First-principles data

La3CrAl3Ge2 (P-62m) was studied in r²SCAN, where its compression modulus equals 71 GPa.
Within r²SCAN, AsFeNb (Pnma, #62) is found to have a total magnetic moment per atom of 0.0 Bohr magnetons per atom.
Ag6Ga8Sn (R-3, #148) was studied in r²SCAN, where its electronic density of states N(EF) with SO coupling equals 0.36 per eV per atom.
Within HSE, C30H30O6S2 (C2, #5) is found to have a calculated band-gap energy of 4.5 eV.
Within r2SCAN+rVV10, Cl4ILiPa (C2/m, #12) is found to have a formation energy of -2.0 eV/atom.
Within r2SCAN+rVV10, YbUTe4 (Imm2) is found to have an Yb 5d PDOS at EF (states/eV/Yb atom) of 0.077, an Yb 4f PDOS at EF (states/eV/Yb atom) of 4.03, a U 6d PDOS at EF (states/eV/U atom) of 0.043, a U 5f PDOS at EF (states/eV/U atom) of 0.43, a Te 5s PDOS at EF (states/eV/Te atom) of 0.007 and a Te 5p PDOS at EF (states/eV/Te atom) of 0.16.
Within r²SCAN, AlCSnY2 (P4/mmm, #123) is found to have an average interband dielectric loss factor ε″ over the 800–2500 nm band of 20.
Within r2SCAN+U+rVV10, Cl6In2KTi (P-1, #2) is found to have a closest Ti–Cl contact distance of 2.39 Å, a closest In–Cl contact distance of 2.96 Å and a closest K–Cl contact distance of 3.05 Å.
Within r²SCAN, Cr4ScTi (I-4m2, #119) is found to have a formation energy of 0.2 eV/atom.
AsO6ScZn2 (C2/c, #15) was studied in r²SCAN, where its average QTAIM atomic volume of Zn equals 10.3 Å^3, its average QTAIM atomic volume of Sc equals 8.4 Å^3, its average QTAIM atomic volume of As equals 6.0 Å^3 and its average QTAIM atomic volume of O equals 12.5 Å^3.
Within r2SCAN+U, Co3O8Te (P6_3mc, #186) is found to have a hole effective mass mh* in the (001) plane of 2.1 mₑ and an effective hole mass along the crystallographic c axis of 17 mₑ.
Cu5NiPd4 (P4/mmm, #123) was studied in r²SCAN, where its closest Ni–Cu contact distance equals 2.45 Å and its closest Pd–Cu contact distance equals 2.58 Å.